Computed values

| Compound | Space group | Method | Result |
|---|---|---|---|
| C2H5AgN2O5 | P21 | r²SCAN+rVV10 | Ag 4d PDOS per atom integrated over occupied states 9.9; Ag 4d-band center vs. VBM (occupied states) -2.06 eV; C 2p PDOS per atom integrated over occupied states 2.3; C 2p-band center vs. VBM (occupied states) -6.45 eV; O 2p PDOS per atom integrated over occupied states 4.6; O 2p-band center vs. VBM (occupied states) -4.05 eV |
| Sn4Ti6Pa | R-3m, rhombohedral | r²SCAN | Pa 6d PDOS per atom integrated over occupied states 3.4; band center ε_6d − E_F of occupied Pa states -2.43 eV; Pa 5f PDOS per atom integrated over occupied states 1.6; band center ε_5f − E_F of occupied Pa states -0.69 eV; Ti 3d PDOS per atom integrated over occupied states 2.9; band center ε_3d − E_F of occupied Ti states -1.38 eV |